Simulation summary

Compound & Symmetry & Case & Functional & Density [g/cm³] & Mean distance to the nearest neighbour [Å] & Lattice constant a [Å] & Lattice constant b [Å] & Lattice constant c [Å] & Β of the conventional cell [°] \\
\hline
monoclinic Ga5N2P2As & C2 & C2 order & r2SCAN & 5.121 & 2.185 & 5.165 & 24.96 & 5.167 & 90.00 \\